Li2AgGe(10-11) slab [R-3m, #166], terminated by a half-occupied layer of Li over Li, Ag and Ge and, on the other side, terminated by a half-occupied layer of Li over Ag and Ag; r2SCAN meta-GGA; mean surface energy 0.94 J/m²; mean tensile surface stress averaged over directions 0.3 N/m
NiAs-type FeSb(0001) slab, terminated by Fe over Sb and, on the other side, terminated by Sb over Fe; r2SCAN meta-GGA; mean surface energy 1.25 J/m²; mean tensile surface stress averaged over directions 0.1 N/m
Sr2Pd3CuSn4(001) slab [P-4m2, #115], terminated by Sr over Sn and, on the other side, terminated by Pd over 2 Sn; r2SCAN meta-GGA; mean surface energy 1.01 J/m²; mean tensile surface stress averaged over directions -0.2 N/m
LaY2TaO7 [Cmcm], (110) surface, ending in half a plane of O over 2 O and Y and, on the other side, ending in half a plane of O over 3 O; r2SCAN meta-GGA; mean surface energy 1.23 J/m²; filled surface states above valence top 0.44 eV; mean tensile surface stress averaged over directions 1.4 N/m
PbTaS2(10-11) slab [P6_3/mmc, #194], terminated by a half-occupied layer of S over Pb and, on the other side, terminated by a half-occupied layer of S over S and Ta; r2SCAN meta-GGA; mean surface energy 0.97 J/m²; mean tensile surface stress averaged over directions 0.3 N/m
SrGe7P12(10-11) slab [R-3, #148], terminated by Sr over Ge and, on the other side, terminated by Ge over P; r2SCAN meta-GGA; mean surface energy 0.55 J/m²; mean tensile surface stress averaged over directions 0.2 N/m
Fe7SnN2 [P4/mmm], (101) surface, ending in Fe (out of Fe2N) over 2 Fe and, on the other side, ending in FeN (out of Fe2N) over FeSn, Fe2N and 2 Fe; r2SCAN meta-GGA; mean surface energy 1.48 J/m²; mean tensile surface stress averaged over directions 0.5 N/m
Ca2MnIr3(10-11) slab [R-3m, #166], terminated by Ir over Ca and, on the other side, terminated by Ca over MnIr2; r2SCAN meta-GGA; mean surface energy 1.55 J/m²; mean tensile surface stress averaged over directions 1.5 N/m
Ba4LaO5(101) slab [I4, #79], terminated by a half-occupied layer of O over Ba, O, Ba and O and, on the other side, terminated by a half-occupied layer of O over Ba and O; r2SCAN meta-GGA; mean surface energy 0.53 J/m²; mean tensile surface stress averaged over directions 0.2 N/m
In3Se2(111) slab [Fdd2, #43], terminated by In over In and Se and, on the other side, terminated by In over Se and In; r²SCAN+rVV10; mean surface energy 0.43 J/m²; mean tensile surface stress averaged over directions -0.4 N/m
YAg2Si2(001) slab [I4/mmm, #139], terminated by 2 Ag over Si and, on the other side, terminated by Si over Y; r2SCAN meta-GGA; mean surface energy 1.31 J/m²; mean tensile surface stress averaged over directions 1.6 N/m
CoPd3(001) slab [P4/mmm, #123], terminated by Pd over Co and, on the other side, terminated by Pd over Pd and Co; r2SCAN meta-GGA; mean surface energy 1.58 J/m²; mean tensile surface stress averaged over directions 1.7 N/m
Sc5Rh2In4(010) slab [Pbam, #55], terminated by Sc over In and, on the other side, terminated by In over Sc; r2SCAN meta-GGA; mean surface energy 1.36 J/m²; mean tensile surface stress averaged over directions 0.9 N/m
YbCu4Cd(110) slab [F-43m, #216], terminated by YbCu2Cd over 2 Cu and, on the other side, terminated by 2 Cu over YbCu2Cd; r2SCAN meta-GGA; mean surface energy 1.45 J/m²; mean tensile surface stress averaged over directions 0.7 N/m
ordered SnTe0.5Se0.5(10-11) slab [R3m, #160], terminated by Sn over Se and, on the other side, terminated by Sn over Te; r²SCAN+rVV10; mean surface energy 0.46 J/m²; mean tensile surface stress averaged over directions 0.6 N/m
Ba2SrTeO6(11-1) slab [C2/m, #12], terminated by O over SrTeO2 and, on the other side, terminated by O over 2 Ba; r2SCAN meta-GGA; mean surface energy 1.01 J/m²; filled surface states above valence top 0.64 eV; empty surface states below conduction bottom 1.57 eV; mean tensile surface stress averaged over directions 0.8 N/m
NbNiGe(100) slab [Pnma, #62], terminated by Ni over Ge and, on the other side, terminated by Nb over Nb; r2SCAN meta-GGA; mean surface energy 2.44 J/m²; mean tensile surface stress averaged over directions 2.7 N/m
BaLaBi2S6(010) slab [P2_1/c, #14], terminated by 2 S over LaBi and, on the other side, terminated by BaS over BaS; r²SCAN+rVV10; mean surface energy 0.73 J/m²; mean tensile surface stress averaged over directions 0.1 N/m
ScPdGe [P-62m], (10-10) surface, ending in Pd over Ge and, on the other side, ending in ScPdGe over Pd; r2SCAN meta-GGA; mean surface energy 1.64 J/m²; mean tensile surface stress averaged over directions 1.5 N/m
trigonal V6C5(0001) slab, terminated by 3 V over 3 C and, on the other side, terminated by 2 C over 3 V; r2SCAN meta-GGA; mean surface energy 3.82 J/m²; mean tensile surface stress averaged over directions 0.0 N/m
Sr3Zn3Al(001) slab [C2/m, #12], terminated by Sr over Al and, on the other side, terminated by SrZn over SrZn, SrZn and SrZn; r2SCAN meta-GGA; mean surface energy 0.59 J/m²; mean tensile surface stress averaged over directions 0.7 N/m
CuIn2AsSe2(103) slab [I-4m2, #119], terminated by a half-occupied layer of CuIn2 over Se; r²SCAN+rVV10; mean surface energy 0.85 J/m²; mean tensile surface stress averaged over directions 1.0 N/m
Mg5Rh(20-1) slab [C2/m, #12], terminated by Mg over Mg and Mg and, on the other side, terminated by Mg over Mg and Rh; r2SCAN meta-GGA; mean surface energy 0.84 J/m²; mean tensile surface stress averaged over directions 1.2 N/m
Ta6Zn7(10-11) slab [R-3m, #166], terminated by a half-occupied layer of Ta over 2 Zn and, on the other side, terminated by a half-occupied layer of Ta over Ta and Zn; r2SCAN meta-GGA; mean surface energy 2.43 J/m²; mean tensile surface stress averaged over directions 2.1 N/m